We ran DFT-HSE06 on the (110) surface plane of cubic potassium cesium antimonide (12.1 Å film) and found that its E_surf is 0.26 J/m².

We ran PET-OMAD-S (machine-learned potential) on the (100) surface of V4N3 (I4/mmm) (4.0 Å film) and found that its E_surf is 1.45 J/m².

We ran DFT-PBEsol on the (100) surface plane of BaRuIrAs2 (I-4m2, #119) (4.1 Å film) and found that its E_surf is 1.27 J/m².

We ran PET-MAD-S 1.6 (machine-learned potential) on the (101) surface plane of tetragonal silver tetraiodocadmate (I-42m, #121) (22.7 Å film) and found that its E_surf is 0.11 J/m².